Within DFT-PBEsol, HfVN<sub>2</sub>F<sub>2</sub> (space group Pm, No. 6) is found to have a cell volume per atom of 12 A^3/atom.
Within GFN1-xTB (tight binding), ordered In<sub>0.5</sub>Al<sub>0.5</sub>P (space group F-43m, No. 216) is found to have a cell volume per atom of 24 A^3/atom.
Within DFT (LDA), LiLaCdSb<sub>2</sub> (space group Pmmm, No. 47) is found to have a cell volume per atom of 24 A^3/atom.
Within SevenNet-0 (machine-learned potential), HfNbFe<sub>4</sub> (space group F-43m, No. 216) is found to have a cell volume per atom of 14 A^3/atom.